* orthorhombic Ga4Cu2AuAg3 [No. 38]: BEEF-vdW (remark: doubtful: it includes the strain energy of another functional's geometry) energy of mixing from Ag2CuGa2 and Au2CuGa2 in the I4mm structure -6.332 meV/atom